{"compound": "KTiO(NO3)3", "space_group": "P2_1", "method": "r2SCAN+rVV10", "bulk modulus B0 [GPa]": 19}
{"compound": "ThRh2Zn", "space_group": "P4/mmm", "method": "DFT-PBEsol", "bulk modulus B0 [GPa]": 158}
{"compound": "UWO6", "space_group": "P1", "method": "r2SCAN+U", "bulk modulus B0 [GPa]": 30}
{"compound": "Nb2Si3Sb", "space_group": "P4mm", "method": "DFT-PBEsol", "bulk modulus B0 [GPa]": 161}
{"compound": "Mo2Tc", "space_group": "P-3m1", "method": "r2SCAN+rVV10", "bulk modulus B0 [GPa]": 292}
{"compound": "Pb9Mn3O16", "space_group": "P-4n2", "method": "r2SCAN+U", "bulk modulus B0 [GPa]": 64}
{"compound": "TiNbGe4", "space_group": "F222", "method": "DFT-r2SCAN", "bulk modulus B0 [GPa]": 136}
{"compound": "Sr6Ni5O15", "space_group": "R-3", "method": "r2SCAN+U", "bulk modulus B0 [GPa]": 113}
{"compound": "CaV2O4", "space_group": "Fddd", "method": "r2SCAN+U", "bulk modulus B0 [GPa]": 114}
{"compound": "Pt2SnS6", "space_group": "P-3m1", "method": "r2SCAN+rVV10", "bulk modulus B0 [GPa]": 45}
{"compound": "BiScS3", "space_group": "Pnma", "method": "DFT-r2SCAN", "bulk modulus B0 [GPa]": 72}
{"compound": "Ga2TaNb3O12", "space_group": "C2/m", "method": "DFT-r2SCAN", "bulk modulus B0 [GPa]": 233}
{"compound": "CaYCu2O4", "space_group": "I4/mmm", "method": "DFT-r2SCAN", "bulk modulus B0 [GPa]": 152}
{"compound": "Sc2GeO5", "space_group": "C2/c", "method": "DFT-r2SCAN", "bulk modulus B0 [GPa]": 154}
{"compound": "Al3AsS6", "space_group": "P6_3", "method": "DFT-r2SCAN", "bulk modulus B0 [GPa]": 23}
{"compound": "MgAlSiP3", "space_group": "Cc", "method": "DFT-r2SCAN", "bulk modulus B0 [GPa]": 82}
{"compound": "columbite-type nickel metavanadate", "method": "r2SCAN+U", "bulk modulus B0 [GPa]": 169}
{"compound": "ZnMn2O3", "space_group": "Imm2", "method": "r2SCAN+U", "bulk modulus B0 [GPa]": 128}
{"compound": "NiCuBe2", "space_group": "Fm-3m", "method": "DFT-r2SCAN", "bulk modulus B0 [GPa]": 174}
{"compound": "Ta2CAs", "space_group": "P6_3/mmc", "method": "DFT-r2SCAN", "bulk modulus B0 [GPa]": 232}
{"compound": "Ir2B", "space_group": "P6_3/mmc", "method": "DFT-PBEsol", "bulk modulus B0 [GPa]": 337}
{"compound": "NiHfGe2O7", "space_group": "P1", "method": "DFT-r2SCAN", "bulk modulus B0 [GPa]": 109}
{"compound": "LiMn3Te4", "space_group": "Pm-3m", "method": "DFT-r2SCAN", "bulk modulus B0 [GPa]": 53}
{"compound": "manganese metavanadate", "space_group": "C2/m", "method": "r2SCAN+U", "bulk modulus B0 [GPa]": 39}